According to ωB97X-D3(BJ), gaseous (SiMe2O)3 (name: hexamethylcyclotrisiloxane) has a C-H bond length of 1.101 Å, a Si-C bond length of 1.856 Å and a Si-O bond length of 1.645 Å. According to ωB97X-D3(BJ), gaseous C2H4 (name: ethylene) has a C-H bond length of 1.085 Å and a C-C distance of 1.324 Å. At the ωB97X-D3(BJ) level, gaseous OtBu (name: tert-butoxyl radical) shows a C-H bond length of 1.101 Å, a shortest C-C bond length of 1.535 Å, a longest C-C bond length of 1.549 Å and a C-O bond length of 1.388 Å. At the ωB97X-D3(BJ) level, gaseous c-C5H10 (name: cyclopentane) shows a C-H bond length of 1.102 Å, a shortest C-C bond length of 1.534 Å and a longest C-C bond length of 1.554 Å.